Calculated properties

| Formula | Case | Theory | Remark | co-adsorption energy of both molecules before reaction (negative if bound) [eV] | Overall reaction energy, separated reactants to separated products [eV] | ΔE_rxn (separated reactants → separated products, most favourable site found) [eV] | Reaction energy before product desorption, relative to the separated reactants [eV] |
|---|---|---|---|---|---|---|---|
| hydroxylated low-quartz SiO2(0001) with 9.7 geminal Si-OH per nm² | etch step (*O)2Si(OH)2 + HF(g) + H2O(g) → (*O)SiF(OH)2 + *OH + H2O(g) (HF breaking the Si-O back bond, with H2O as the proton's relay), 1.44 nm² cell | r²SCAN+rVV10 | not checked against measurements | -1.08 | 0.43 | -0.32 | -0.25 |